First-principles data

The reaction SiMe3Cl → SiMe3* + Cl* (dissociative adsorption) on clean alpha-Al2O3 (0001) (surface supercell of 1.37 nm²) was studied in HSE06-D3(BJ)//r2SCAN+rVV10 (remark: r2SCAN+rVV10 missed its lab check on barriers), where its surface reaction barrier from the adsorbed reactant, E_act equals 1.24 eV, its E_TS relative to separated reactants equals -0.07 eV and its backward reaction barrier equals 1.96 eV.

Within collision-limit rate theory on ωB97M-V//ωB97X-D3(BJ), the ligand-exchange pathway from Ga(CH3)3 + AlH(CH3)2 to GaH(CH3)2 + Al(CH3)3 in the gas phase (remark: not checked against measurements; no saddle was found, and the real rate may be far lower) is found to have an upper bound on log10(k_∞/cm³ molecule⁻¹ s⁻¹) at 100 °C of -9.5, an upper bound on log10(k_∞/cm³ molecule⁻¹ s⁻¹) at 200 °C of -9.4, an upper bound on log10(k_∞/cm³ molecule⁻¹ s⁻¹) at 300 °C of -9.4 and an upper bound on log10(k_∞/cm³ molecule⁻¹ s⁻¹) at 400 °C of -9.4.

Within HSE06-D3(BJ)//r2SCAN+rVV10, the ligand transfer F* + TiCl4 → Cl* + TiFCl3, which hands Cl to the added Al atom (originally bonded to 5 F) on α-AlF3(01-12) with an added AlF3 monomer (cell area 1.92 nm²) (remark: r2SCAN+rVV10 missed its lab check on barriers; a higher saddle may lie on the way; a lower path may exist; the barrier may be largely the molecule's release from another site) is found to have a forward activation barrier starting from the adsorbed reactant of 1.70 eV, a transition state energy with respect to the separated reactants of 0.15 eV, a transition-state energy relative to the adsorbed products of 1.79 eV and a max_(i<j) (E_j − E_i) along the reaction path, including desorption of 1.72 eV.

Within DFT-r2SCAN, the Ge–vacancy complex (Ge_Si–V_N) in β-N4Si3 (-1 charge state, on the nitrogen site with 3 silicon neighbors between 1.73 and 1.74 Å) (remark: such values missed their lab check; the frozen core may make Si's shifts 10 to 20% too large) is found to have a Si 2p binding energy shift relative to defect-free bulk in the initial-state approximation (single atom 2.0 Å from the defect centre) of -0.26 eV, a Si 2p binding energy shift relative to defect-free bulk in the initial-state approximation (single atom 2.3 Å from the defect centre) of -0.95 eV, a Si 2p binding energy shift relative to defect-free bulk in the initial-state approximation (single atom 3.0 Å from the defect centre) of -0.67 eV, a Si 2p binding energy shift relative to defect-free bulk in the initial-state approximation (single atom 3.2 Å from the defect centre) of -0.62 eV and a Si 2p binding energy shift relative to defect-free bulk in the initial-state approximation (single atom 3.8 Å from the defect centre) of -0.85 eV.

Within rev-vdW-DF2, scission of surface-bound CF2C(O)CC(CF3)O into surface-bound CC(CF3)O and CF2CO on Rh(211) (remark: not checked against measurements) is found to have a reaction energy relative to isolated adsorbed species, without coadsorbate interactions of -0.74 eV.

CH2C(OH)CHCO adsorbed on Pt(111) was studied in RPBE//rev-vdW-DF2 (remark: the same calculation in rev-vdW-DF2 missed its lab check), where its E_ad (negative = bound) equals -1.42 eV and its formation energy E_f with respect to gaseous CH4, H2O and H2 equals 6.09 eV.

the midpoint of the slip by 1/6[11-2] on (111) in a random fcc Cu0.667Zn0.333 alloy (without segregation) was studied in DFT-r2SCAN (remark: rough), where its expansion perpendicular to the fault plane equals 0.04 Å.

Within r2SCAN ΔSCF, the C–Si complex (C_O–Si_Hf) in monoclinic HfO2 (charge -2, on the O site with 4 Hf at 2.14 to 2.25 Å, atom: C with 1 Si at 1.84 Å and 3 Hf at 2.24 to 2.30 Å, part of the defect) (remark: such values missed their lab check) is found to have a C 1s binding energy minus that of interstitial carbon in charge state +4 of -11.63 eV, an initial-state contribution to the C 1s core-level shift relative to interstitial C in charge state +4 of -10.14 eV and a final-state relaxation contribution to the C 1s BE shift (reference: C interstitial at charge +4) of -1.49 eV.

Within scalar-relativistic PBE0, a neutral Cr atom interacting with a neutral Kr atom in vacuum (lowest-energy electronic solution found, classical scattering integral over the repulsive part of the pair potential, energy as E_CM) (remark: not checked against measurements) is found to have a σ_m at 100 eV of 4.05 Å², a σ_m at 300 eV of 2.45 Å², a σ_m at 1000 eV of 1.27 Å² and a σ_m at 3000 eV of 0.626 Å².

the gas-phase dissociative electron attachment e⁻ + IrCp(NCMe) → IrCp⁻ + MeCN (NCMe: acetonitrile) was studied in r2SCAN-D4//ωB97X-D3(BJ) (remark: not checked against measurements), where its reaction threshold energy from thermochemistry at 0 K equals 0.80 eV.

An In atom (bonded to 4 Mo of the surface) of reacted InCl3 (split into In (on Mo) and 3 × Cl (on Mo)) on adsorbate-free Mo (110) facet (at a coverage of 0.89/nm²) was studied in r2SCAN ΔSCF on r2SCAN+rVV10 geometries (remark: its lab check passed, but had no case like this; its calibration, in a metal, may not carry over; other products may be lower), where its In 3d5/2 BE (vs. E_F, one-point calibration to experiment) equals 443.20 eV.

interstitial O in a stack with an a-Al2O3 dielectric and W(110) top and bottom electrodes (at interface 1, 2.2 Å away from the last atomic plane of the electrode, 8.8×10¹³ cm⁻²) was studied in DFT-PBEsol (remark: one site in one model), where its Bader electrons gained by the electrode from the defect equals -1.04 and its charge state of the O atom by Bader charge partitioning equals -1.57 e.

Ga-doped layered hexagonal Al0.75Sc0.25N (16.7% of cation sites, layers held flat) (ε_xx = ε_yy = 0% referred to the wurtzite phase's (0001) plane, one SQS realization, Al28Sc12Ga8N48) was studied in r2SCAN+rVV10 (remark: not checked against measurements), where its total energy relative to the wurtzite-structure film equals 331.4 meV per formula unit.

the gas-phase reaction Y(NEt2)3 + NH3 → Y(NH2)(NEt2)2 + HNEt2 was studied in transition-state theory on PBE0-D3(BJ) (remark: not checked against measurements; the saddle lies below the separated products; the reactants first form a complex; the barrier from the reactants' complex may be much higher; at the collision or kT/h limit), where its base-10 logarithm of the per-molecule reaction rate in s⁻¹ at 400 °C and p(co-reactant) = 100 Pa equals 6.9.

A Ga atom (bonded to 5 O; 3.65 Å from the defect) at an O vacancy holding one H (charge -1; as H on metal; the missing O was bonded to 2 In and 2 Zn; nearest metals In at 1.7 Å, Zn at 1.8 Å, In at 2.1 Å, Zn at 2.3 Å and Ga at 3.4 Å) in amorphous InGaZnO4 of low density (5.24 g/cm³) was studied in DFT-r2SCAN (remark: such values missed their lab check; a learned potential made the glass; it may ionize in a larger cell; metals trap two of the electrons, and in HSE06 such forms are almost never as stable as charge +1), where its gallium-71 quadrupolar coupling C_Q equals 20.3 MHz and its η (EFG) equals 0.40.

F segregated at the Σ3 (112)[1-10] symmetric tilt grain boundary in fcc Ir (solute at its minimum-energy site, area per solute 0.72 nm²) was studied in DFT-r2SCAN, where its minimum F-Ir distance from the solute equals 2.10 Å, its QTAIM charge of the F solute equals -0.64 e and its volume of the Voronoi polyhedron around the F solute equals 15.7 Å3.

The reaction O-H* + Ru(cymene)(chd) → O-Ru(chd)(cymene·H)* (Ru(cymene)(chd) = (1,3-cyclohexadiene)(p-cymene)ruthenium) on amorphous SiO2 with 4.1 OH per 100 Å² of surface (in-plane cell area 1.45 nm², pressure of the gas 10 Pa) was studied in transition-state theory on r2SCAN+rVV10 (remark: this method missed its lab check on sticking probabilities; a lower path may exist; one patch of a glass that a learned potential made; the adsorbed and transition states count from slightly different forms of the surface; the reference surface relaxed to a lower form; the slab has a lower form; with estimated vibrations), where its log10 of the attempt frequency for reaction from the adsorbed state in s⁻¹ at 250 °C equals 12.3 and its log10 of the forward rate constant from the adsorbed state (s⁻¹) at 250 °C equals -1.2.

the gas-phase dissociative ionization e⁻ + Hf(CF3)(OMe)3 → Hf(OMe)3 + CF3⁺ + 2 e⁻ was studied in B2GP-PLYP-D3(BJ)//ωB97X-D3(BJ) (remark: not checked against measurements), where its reaction threshold energy from thermochemistry at 0 K equals 12.58 eV.

the gas-phase electron-impact dissociative ionization e + AlH2(NH2) → AlH2⁺ + NH2 + 2e was studied in r2SCAN-D4//ωB97X-D3(BJ) (remark: not checked against measurements), where its reaction threshold energy from thermochemistry at 0 K equals 11.70 eV.

A vacancy of In in bixbyite In2O3 in Ia-3 (on the In site with 6 O neighbours at a mean 2.19 Å, net spin 0 μB at charge -1 and 1 μB at charge -2, in a metastable form at charge -1) was studied in DD-r2SCAN (remark: one charge is never the lowest (negative U); a lower electronic state was found), where its generalised configuration coordinate offset ΔQ between the -1 and -2 charge states equals 2.30 amu^½ Å and its largest atomic displacement between the -1 and -2 charge states equals 0.09 Å.

Within ωB97M-V//PBE0-D3(BJ), gaseous Ge(hmds)2 (hmds: bis(trimethylsilyl)amido) is found to have a ground-state spin multiplicity (2S+1) of 1.

the loss of F⁻ from CF3 on gas-phase electron attachment to leave neutral CF2 was studied in CCSD(T)//ωB97X-D3(BJ) (remark: not checked against measurements), where its reaction threshold energy from thermochemistry at 0 K equals 0.20 eV.

O2 on fluorinated m-ZrO2(-111), surface F density 18.0 × 10¹⁴ cm⁻² (molecular adsorbate, areal density 0.75 nm⁻²) was studied in r2SCAN+rVV10 (remark: not checked against measurements; the surface is metastable, as it has a lower form), where its energy of adsorption, negative when adsorption is favorable equals -0.19 eV.

An O atom (bonded to 3 In and 1 Zn at 2.03 to 2.23 Å) in amorphous In-Zn-O with In:Zn = 2:1 (pristine, quenched model 2) was studied in r2SCAN with semicore states (remark: such values missed their lab check; a learned potential made the glass), where its C_Q (e²qQ/h) of ¹⁷O equals 3.01 MHz.